Compound  Symmetry  System  Theory  Remark  Anisotropic part (A∥ − A_iso)/2 of the ⁶³Cu hyperfine interaction [MHz]
monoclinic HfO₂  P2₁/c  (Cuᵢ + Lu_Hf) complex, charge +1, spin 1/2, about C1 symmetry, nucleus: Cu with 4 O at 1.90 to 1.92 Å and 2 Hf at 2.55 Å, part of the defect and with the most spin  r2SCAN on HSE06 geometries  transition-metal guests' couplings missed their lab check; the orbital term is left out, and may be large  -224
quartz (SiO₂)  P3₂21  (Cuᵢ + C_O) complex, charge +2, spin 1/2, about C1 symmetry, nucleus: Cu with 2 O at 1.86 to 1.89 Å and 1 C at 2.11 Å, part of the defect, 2.11 Å from the atom with the most spin  DD-PBE0 on HSE06 geometries  transition-metal guests' couplings missed their lab check; may be spin-contaminated; the orbital term is left out, and may be large  -253